Computed values

Formula, Space group, System, lab value, Method, Remark, E_form [eV/atom]
tin carbide Sn7C, "P3m1, no. 156", -, -, TPSS, doubtful: it includes the strain energy of another functional's geometry, 0.46
ScAlO3 (scandium orthoaluminate), "R3, no. 146", R3 atomic arrangement with 71% mixed pairs, -, PBEsol, -, -3.30
ordered Bi2Se1.5Te1.5, -, nanosheet, -, PET-OMAD-S (machine-learned potential), -, -0.30
CdSnO3 (cadmium metastannate), "Pnma, no. 62", -, -, revTPSS, doubtful: it includes the strain energy of another functional's geometry, -1.52
Ta5NbC3N3, "Imm2, no. 44", -, -, PBE, doubtful: it includes the strain energy of another functional's geometry, -0.82
thallium copper bromide TlCu2Br3, "Cmcm, no. 63", -, -, AM05, -, -0.46
ruthenium nickel silicide RuNiSi4, "P4/mmm, no. 123", -, -, SevenNet-0 (machine-learned potential), -, -0.42
BaAl2SnO6, Imm2, -, -, LDA, doubtful: it includes the strain energy of another functional's geometry, -2.83
tin zinc sulfide SnZnS2, "P4/mmm, no. 123", -, -, PBE, -, 0.00
CuPt-type In0.5Ga0.5As, -, -, -, rSCAN, -, -0.40
BaHfO2F2, "R3m, no. 160", -, -, PBEsol, doubtful: it includes the strain energy of another functional's geometry, -3.47
ordered ReS1.5Se0.5, -, nanosheet, -, PBEsol, -, -0.39
Fe-Co-Pd-Ni compound Fe5Co2Pd2Ni, "Amm2, no. 38", -, -, PBEsol, -, 0.05
praseodymium chromium cobalt germanide Pr2Cr3CoGe4, "P-4m2, no. 115", -, -, PBE, -, -0.41
Hf2Ti2CN3, "Cm, no. 8", -, -, PBE, -, -1.56
CaZnFe4O8, R3m, -, -, rSCAN, doubtful: it includes the strain energy of another functional's geometry, -1.85
NbPO5 (niobyl phosphate), "P4/nmm, no. 129", initial symmetry P4/nmm, -, LDA, doubtful: it includes the strain energy of another functional's geometry, -2.82
Sb2AlP2As, "P3m1, no. 156", -, -, r²SCAN+D4, -, -0.04
hafnium titanium tin oxide HfTi2SnO8, "Imm2, no. 44", -, -, SevenNet-0 (machine-learned potential), -, -2.82
GeBi2Te4, -, nanosheet, -, PET-OMat-S (machine-learned potential), -, -0.16
HfSnGeSiS8, "P2, no. 3", -, -, optB88-vdW, doubtful: it includes the strain energy of another functional's geometry, -0.79
ordered KBr0.75Cl0.25, "Im-3m, no. 229", -, -, LDA, doubtful: it includes the strain energy of another functional's geometry, -1.98
In2O3 (diindium trioxide), "C2/m, no. 12", -, In2O3 (Ia-3): formation enthalpy -222.47 kcal/mol (298 K), MS2, doubtful: it includes the strain energy of another functional's geometry, -1.56
aluminum indium nitride AlIn5N6, "P31m, no. 157", -, -, PET-MAD-S 1.6 (machine-learned potential), -, -0.36
CuCoOS, "Cm, no. 8", -, -, BLYP, doubtful: it includes the strain energy of another functional's geometry, -0.38
VCoSi2, P4/mmm, -, -, r2SCAN, -, -0.27
copper cadmium tin oxide Cu2CdSnO4, "P4mm, no. 99", -, -, PBE, -, -0.66
Ta2Nb3N5, Cm, -, -, PBEsol, doubtful: it includes the strain energy of another functional's geometry, -1.37
Eu-Ga-Al compound EuGa3Al, "I4mm, no. 107", -, -, PBE, -, -0.41
FeVOF5, P31, -, -, PBE+U, -, -2.77
ordered Ga0.5Al0.5Sb, "P3m1, no. 156", -, -, PET-OMat-S (machine-learned potential), -, -0.14
SnSi2Ge3, "P3m1, no. 156", -, -, LDA, -, 0.07